Simulation summary

Crystal; Case; Theory; Result
transition state of the gas-phase silylation Rh(acac)(cod) + SiHCl3 → Rh(SiCl3)(cod) + Hacac; "singlet path, step 1 of 2; Hacac: acetylacetone (enol), acac: acetylacetonate, cod: 1,5-cyclooctadiene"; ωB97X-D3(BJ); "Rh-O internuclear distance for the bond broken in going from reactants to products 2.03 Å; MBO of the Rh–O bond that breaks in the reaction 0.73; H-Si internuclear distance for the bond broken in going from reactants to products 1.50 Å; MBO of the H–Si bond that breaks in the reaction 0.74; r(Rh–Si) for the bond made in the reaction 2.79 Å; Mayer bond order of the Rh–Si bond formed in the reaction 0.27"
the transition state of the gas-phase silylation Rh(hfac)(CO)2 + SiHCl3 → Rh(SiCl3)(CO)2 + Hhfac; "singlet path, step 2 of 2; Hhfac: hexafluoroacetylacetone (enol), hfac: hexafluoroacetylacetonate"; ωB97X-D3(BJ); "Rh-O internuclear distance for the bond broken in going from reactants to products 2.02 Å; MBO of the Rh–O bond that breaks in the reaction 0.44; H-Si internuclear distance for the bond broken in going from reactants to products 2.57 Å; MBO of the H–Si bond that breaks in the reaction 0.05; r(Rh–Si) for the bond made in the reaction 2.30 Å; Mayer bond order of the Rh–Si bond formed in the reaction 0.91"
transition state of the gas-phase protolysis Rh(hfac)(CO)2 + HI → RhI(CO)2 + Hhfac; "singlet path; Hhfac: hexafluoroacetylacetone (enol), hfac: hexafluoroacetylacetonate"; ωB97X-D3(BJ); "r(Rh–O) for the bond being broken 2.06 Å; Rh–O Mayer BO (bond being broken) 0.39; r(H–I) for the bond being broken 1.63 Å; H–I Mayer BO (bond being broken) 0.90; r(Rh–I) for the bond being formed 2.68 Å; MBO(Rh···I) for the bond being formed 0.53"
transition state of the gas-phase ligand exchange Rh(C2H4)2(acac) + AlCl3 → Rh(C2H4)2Cl + Al(acac)Cl2; "singlet path, step 1 of 2; acac: acetylacetonate"; ωB97X-D3(BJ); "Rh-O internuclear distance for the bond broken in going from reactants to products 2.11 Å; MBO of the Rh–O bond that breaks in the reaction 0.32; Al-Cl internuclear distance for the bond broken in going from reactants to products 2.22 Å; MBO of the Al–Cl bond that breaks in the reaction 0.79; r(Rh–Cl) for the bond made in the reaction 2.47 Å; Mayer bond order of the Rh–Cl bond formed in the reaction 0.45"